Computed values

Q: What does r2SCAN meta-GGA give for Rh3Co2Ru2Ti [#25]?
A: The density of states within about 0.4 eV of the Fermi energy is 0.916 states/eV per atom, the spin polarization P close to the Fermi level is -14.58 % and the highest spin magnetic moment among all atomic sites is 1.944 μB.

Task: estimate the AM05 result for NbRh [#123].
Answer: density of states within about 0.4 eV of the Fermi energy 0.856 states/eV per atom

Task: estimate the r2SCAN meta-GGA result for the V(Ni)^× defect (next to 12 Ni) in CoNi7 [#225] (supercell size: 32 atoms).
Answer: density of states within about 0.4 eV of the Fermi energy 1.084 states/eV per atom, spin polarization P close to the Fermi level -74.43 %, total magnetic moment per cell 27.08 μB and highest spin magnetic moment among all atomic sites 1.958 μB

Task: estimate the DFT (PBEsol) result for YFeO3 orthoferrite.
Answer: density of states within about 0.4 eV of the Fermi energy 0.642 states/eV per atom, spin polarization P close to the Fermi level -55.78 % and highest spin magnetic moment among all atomic sites 2.389 μB

Task: estimate the DFT (PBEsol) result for a neutral H interstitial in CoNiSi4 [Pmmn] (24-atom cell).
Answer: density of states within about 0.4 eV of the Fermi energy 0.158 states/eV per atom

Q: What does r2SCAN+rVV10 give for the Al(Ga) defect in Ti2GaN [#194] (1 out of 8)?
A: The density of states within about 0.4 eV of the Fermi energy is 0.409 states/eV per atom.

Q: What does r2SCAN+SOC give for P substituting for S (site 1 of 3) in Ti3InS6 [P-3m1] (1 in 18)?
A: The density of states within about 0.4 eV of the Fermi energy is 0.318 states/eV per atom.

Q: What does OFR2 give for TiTa3Nb2C3 [P3m1]?
A: The density of states within about 0.4 eV of the Fermi energy is 0.504 states/eV per atom.

Q: What does DFT-LDA give for the Ru(Co)^× defect in RuCoGaSi [#216] (supercell size: 32 atoms)?
A: The density of states within about 0.4 eV of the Fermi energy is 0.371 states/eV per atom.

Q: What does WC give for ZnPb3Si2 [#224] (remark: doubtful)?
A: The density of states within about 0.4 eV of the Fermi energy is 0.508 states/eV per atom.

Q: What does DFT (PBEsol) give for the V(Cu)^× defect in Pd3Au4Cu [#12] (supercell size: 32 atoms) (remark: doubtful: the average over energy may be far from the value at the Fermi level itself, and can even change the other way)?
A: The density of states within about 0.4 eV of the Fermi energy is 0.637 states/eV per atom.

Task: estimate the DFT-LDA result for a neutral B interstitial in Ta4AlSi [P4/mcc] (24-atom cell).
Answer: density of states within about 0.4 eV of the Fermi energy 0.576 states/eV per atom

Task: estimate the r2SCAN meta-GGA result for Ta4Nb3C7 [#166].
Answer: density of states within about 0.4 eV of the Fermi energy 0.327 states/eV per atom

Task: estimate the HSE06 hybrid DFT result for PdAg [#187].
Answer: density of states within about 0.4 eV of the Fermi energy 0.337 states/eV per atom

Q: What does HSE12s give for a neutral Pt-on-Se antisite (site 3 of 6) in TiPt4S4Se6 [P3m1] (45-atom cell)?
A: The density of states within about 0.4 eV of the Fermi energy is 0.095 states/eV per atom.

Q: What does DFT (PBEsol) give for the Ni(Fe) defect (site 3 of 4) in Fe4Co [#164] (with 12.5% nickel) (remark: doubtful)?
A: The density of states within about 0.4 eV of the Fermi energy is 1.341 states/eV per atom, the spin polarization P close to the Fermi level is -4.28 %, the total magnetic moment per cell is 1.641 μB and the highest spin magnetic moment among all atomic sites is 1.419 μB.

Q: What does r2SCAN-L give for the Sn(i)^× defect in Zr6PdSn2 [#157] (supercell size: 27 atoms)?
A: The density of states within about 0.4 eV of the Fermi energy is 0.820 states/eV per atom.

Task: estimate the HISS result for the Ge(i)^× defect in Y2Ni4SnGe3 [#115] (supercell size: 30 atoms).
Answer: density of states within about 0.4 eV of the Fermi energy 0.334 states/eV per atom

Task: estimate the r2SCAN meta-GGA result for Fe substituting for Co (site 3 of 5) in Ir2Rh3Co5 [P3m1] (6.67% Fe).
Answer: density of states within about 0.4 eV of the Fermi energy 1.027 states/eV per atom, spin polarization P close to the Fermi level -17.17 %, total magnetic moment per cell 33.88 μB and highest spin magnetic moment among all atomic sites 3.106 μB

Task: estimate the r2SCAN meta-GGA result for the Ti(Hf) defect (site 1 of 2) in Hf4NbC5 [#12] (1 out of 12).
Answer: density of states within about 0.4 eV of the Fermi energy 0.198 states/eV per atom

Task: estimate the HSE06 hybrid DFT result for the Mg(Au) defect (site 3 of 3) in Ba2AgAu4Sb3 [#21] (1 out of 12).
Answer: density of states within about 0.4 eV of the Fermi energy 0.250 states/eV per atom

Task: estimate the rMS-RPBEl result for the As(Ge) defect in La4GeTe3 [#65] (1 out of 4).
Answer: density of states within about 0.4 eV of the Fermi energy 0.469 states/eV per atom

Q: What does AM05 give for the Mg(i)^× defect in Mg2Au3Ag4 [#12] (supercell size: 36 atoms)?
A: The density of states within about 0.4 eV of the Fermi energy is 0.268 states/eV per atom.

Task: estimate the DFT (PBEsol) result for Si6C [#119].
Answer: density of states within about 0.4 eV of the Fermi energy 0.063 states/eV per atom